DFT results

an extra Ga atom in amorphous La2Si2O7, charge +3, mean over cells' lowest sites; DFT (r2SCAN) (remark: a learned potential made the glass); net Bader charge of Ga 1.97 e; net magnetic moment (spin) 0.0 μB
amorphous indium tin oxide (In:Sn = 5:1 in atomic ratio) with interstitial hydrogen, total charge +1, hydroxyl O with neighbours Sn (2.04 Å) and In (2.11 Å), 1.63 Å between H and the next O; DFT (r2SCAN) (remark: a learned potential made the glass; this method's wavenumbers just missed their lab check); harmonic vibrational frequency of the O-H stretch 2984 cm⁻¹; d_O-H 0.999 Å; H Bader charge 0.64 e